Computed values

* (100)-oriented Si$_{0.5}$Ge$_{0.5}$ with a 2×1 surface whose dimer atoms each carry one H, etch step (*GeH)(*Si)2Si(OH) + H2O(g) + H2O(g) → (*GeH)(*Si)Si(OH)2 + *SiH + H2O(g) (H2O breaking the Si-Si back bond, with a second H2O as the proton's relay), target Si bound before the step to O at 1.66 Å, Ge at 2.47 Å and two Si neighbours at 2.35 and 2.36 Å, 2.36 Å bond severed, in-plane cell area 1.22 nm²: transition-state theory on HSE06-D3(BJ)//r²SCAN+rVV10 with a ωB97M-V cluster correction (remark: r2SCAN+rVV10 missed its lab check on barriers; one random arrangement of the alloy) log10 k (k in s⁻¹, reaction from the adsorbed state, 25 °C) -15.2, log10 k (k in s⁻¹, reaction from the adsorbed state, 250 °C) -4.1, log10 k (k in s⁻¹, reaction from the adsorbed state, 600 °C) 1.8
* α-cristobalite SiO2(101) with 4.9 single silanols per nm², reaction O-H* + GeCl4 + NH3 → O-GeCl3* + NH3·HCl (first ligand exchange), 1.63 nm² cell: transition-state theory on HSE06-D3(BJ)//r²SCAN+rVV10 with a CCSD(T) cluster correction (remark: r2SCAN+rVV10 missed its lab check on barriers; the products lie above the transition state) base-10 logarithm of the forward reaction rate constant (s⁻¹) from the adsorbed complex at 100 °C 7.8, base-10 logarithm of the forward reaction rate constant (s⁻¹) from the adsorbed complex at 200 °C 8.5, base-10 logarithm of the forward reaction rate constant (s⁻¹) from the adsorbed complex at 300 °C 8.9, base-10 logarithm of the forward reaction rate constant (s⁻¹) from the adsorbed complex at 400 °C 9.2
* β-Si$_{3}$N$_{4}$(0001) surface with 6.0 NH$_{2}$ and 6.0 NH groups per nm², etch step (*N)2(*NH)Si(NH2) + HF(g) + H2O(g) → (*N)(*NH)SiF(NH2) + *NH + H2O(g) (HF breaking the Si-N back bond (to *N), with H2O as the proton's relay), 1.50 nm² supercell: transition-state theory on ωB97M-V//r²SCAN+rVV10 with a CCSD(T) cluster correction (remark: r2SCAN+rVV10 missed its lab check on barriers) log10 of the surface reaction rate constant in s⁻¹ at 25 °C, from the adsorbed state -28.9, log10 of the surface reaction rate constant in s⁻¹ at 250 °C, from the adsorbed state -11.0, log10 of the surface reaction rate constant in s⁻¹ at 600 °C, from the adsorbed state -1.5